{"formula": "NaSnBr₃", "sg": "No. 36", "case": "+1% biaxial strain in the (010) plane", "xc": "rVV10", "E_strained − E_unstrained [meV/atom]": 0.493, "mean in-plane stress (negative in compression) [GPa]": 0.242}
{"formula": "MgZnO₂", "sg": "No. 129", "case": "+3% uniaxial strain along [100]", "xc": "DFT-r2SCAN", "E_strained − E_unstrained [meV/atom]": 6.633, "uniaxial stress σ (positive in tension) [GPa]": 7.401}
{"formula": "Al6P3AsSb2", "sg": "P3m1", "case": "-0.5% uniaxial strain along [0001]", "xc": "DFT-PBEsol", "E_strained − E_unstrained [meV/atom]": 0.254, "uniaxial stress σ (positive in tension) [GPa]": -0.644}
{"formula": "zinc-blende ZnS", "sg": "No. 216", "case": "-1% biaxial strain in the (110) plane", "xc": "Stillinger-Weber (force field)", "E_strained − E_unstrained [meV/atom]": 1.267, "mean in-plane stress (negative in compression) [GPa]": -1.071}
{"formula": "NaLiCuPS₄", "sg": "No. 82", "case": "-1.6% biaxial strain in the (001) plane", "xc": "DFT-PBEsol", "E_strained − E_unstrained [meV/atom]": 1.264, "mean in-plane stress (negative in compression) [GPa]": -0.665}
{"formula": "L12 VRh₃", "case": "-0.75% uniaxial strain along [111]", "xc": "MACE-MPA-0 (machine-learned potential)", "E_strained − E_unstrained [meV/atom]": 1.071, "uniaxial stress σ (positive in tension) [GPa]": -3.290}
{"formula": "YInAl₂N₄", "sg": "No. 82", "case": "+4.5% biaxial strain in the (001) plane", "xc": "DFT-PBEsol", "E_strained − E_unstrained [meV/atom]": 13.51, "mean in-plane stress (negative in compression) [GPa]": 3.001}
{"formula": "Al₃P₂As", "sg": "No. 44", "case": "+1.5% biaxial strain in the (100) plane", "xc": "optB88-vdW", "E_strained − E_unstrained [meV/atom]": 4.936, "mean in-plane stress (negative in compression) [GPa]": 2.418}